Computed values

HSE06+BSE predicts that cubic CaSiO3 perovskite (space group Pm-3m) (+3% biaxial strain in the (110) plane) has a refractive index at 589 nm with excitons of 1.957. Experimentally, unstrained CaSiO3 (wollastonite, P-1) has a refractive index of 1.65 (average index).
HSE06+BSE predicts that AgBS2 (space group I-42d) (-3% biaxial strain in the (001) plane) has a refractive index at 589 nm with excitons of 2.853.
HSE06+BSE predicts that rocksalt aluminum nitride (-1.2% (001) biaxial strain) has a refractive index at 589 nm with excitons of 2.349. In the lab, unstrained AlN (P63mc) shows a refractive index of 2.15 (at 413.3 nm).
G0W0+BSE predicts that Mg₃ZnO₄ (space group No. 65) (-2% (001) biaxial strain) has a refractive index at 589 nm with excitons of 1.826.
G0W0+BSE gives cadmium metaarsenate (space group No. 162) (constrained to the MgAs₂O₆ lattice) a refractive index at 589 nm with excitons of 1.903.
HSE06+BSE gives cubic diamond (carbon) (shear strain of +3% between the [110] and [001] directions) a refractive index at 589 nm with excitons of 2.519. In experiments on unstrained C (diamond, Fd-3m), the refractive index is 2.419 (visible).
HSE06+BSE gives Ba2CaB2O6 (space group R-3m) a refractive index at 589 nm with excitons of 1.896.
HSE06+BSE predicts that CsSrH2F (space group P4/mmm) has a refractive index at 589 nm with excitons of 1.932.
HSE06+BSE predicts that MgBeC₄ (space group No. 65) has a refractive index at 589 nm with excitons of 2.314.
HSE06+BSE predicts that GaAl₄N₅ (space group No. 82) (P = 2.5 GPa) has a refractive index at 589 nm with excitons of 2.221.
G0W0+BSE gives BaCaHf2O6 (space group Imm2) a refractive index at 589 nm with excitons of 2.148.
HSE06+BSE predicts that ZnGa₂SiN₄ (space group No. 121) has a refractive index at 589 nm with excitons of 2.265.
HSE06+BSE gives cesium magnesium bromide (space group No. 194) a refractive index at 589 nm with excitons of 1.921.
HSE06+BSE gives Mg₇ZnO₈ (space group No. 65) a refractive index at 589 nm with excitons of 1.832.
HSE06+BSE gives HfSi₂GeO₈ (space group No. 35) (P = 3 GPa) a refractive index at 589 nm with excitons of 2.000.
HSE06+BSE predicts that matlockite-type SrFI (constrained to the BaFI lattice) has a refractive index at 589 nm with excitons of 2.020.